{"formula": "CuInS5Zn3", "sg": "P1", "xc": "r²SCAN", "enthalpy of formation [eV per atom]": -0.8}
{"formula": "AlCsSe2", "sg": "C2/c", "case": "anion: Se", "xc": "r²SCAN", "hydrolysis energy (forming H2Se) [eV per H₂O]": -0.69}
{"formula": "C6Nb7Sb2", "sg": "P-3m1", "xc": "r²SCAN", "calculated density [g cm⁻³]": 7.52, "energy above the convex hull of competing phases [meV per atom]": 51, "cohesive energy [eV per atom]": 6.94, "total DOS at the Fermi energy [per eV per atom]": 0.49}
{"formula": "AlO4Sb", "sg": "Cmmm", "xc": "r²SCAN", "enthalpy of formation [eV per atom]": -2.3}
{"formula": "Bi3Sc3Zr2", "sg": "P63/mcm", "case": "(10-10) facet", "xc": "r²SCAN", "molecular CH4 adsorption energy (DFT, r2SCAN) [eV]": -0.14}
{"formula": "BBa2IO3", "sg": "P-3m1", "xc": "an estimate of Ce³⁺'s light (r2SCAN+U ΔSCF and a learned potential's force constants)", "estimated Stokes shift for trivalent cerium [eV]": 0.49, "est. emission FWHM per band (Ce³⁺ doublet, 300 K) [meV]": 270}
{"formula": "Au8Ge4Mg9PtSn5", "sg": "I-4m2", "xc": "r²SCAN", "shear modulus G [GPa]": 29, "E-modulus [GPa]": 79}
{"formula": "La2PRbS2", "sg": "P-3m1", "xc": "r2SCAN+rVV10", "calculated density [g cm⁻³]": 4.30, "energy above the convex hull of competing phases [meV per atom]": 3, "cohesive energy [eV per atom]": 5.23}
{"formula": "Ge3NiPr", "sg": "Cmmm", "xc": "r²SCAN", "compression modulus [GPa]": 101}
{"formula": "Ge18Hf17", "sg": "P21", "xc": "r²SCAN", "compression modulus [GPa]": 131}
{"formula": "stannite Cu2GeSe4Zn", "sg": "I-42m", "case": "(101) facet", "xc": "the study of adsorption in HSE06 (starting from r2SCAN's structures)", "S adsorption energy (HSE06) [eV]": -0.42}
{"formula": "Cu3Ga8Ir3", "sg": "Pm-3m", "xc": "r²SCAN", "volume per atom [Å³/atom]": 15}
{"formula": "CoNbSi", "sg": "Pnma", "case": "(101) facet, ISPIN = 1", "xc": "r²SCAN", "WF [eV]": 4.0}
{"formula": "pyrite-type FeSe2", "xc": "r2SCAN+rVV10", "net spin moment [μB/atom]": 0.0}
{"formula": "K2O7Pb2Si2", "sg": "P-3m1", "xc": "r²SCAN", "calculated density [g cm⁻³]": 5.19, "energy above the convex hull of competing phases [meV per atom]": -52, "cohesive energy [eV per atom]": 5.14}
{"formula": "BeP2Si", "sg": "I-42d", "xc": "DD-RSH-CAM", "calculated excess of the smallest direct bandgap over the fundamental bandgap at the DD-RSH-CAM level [eV]": 0.00}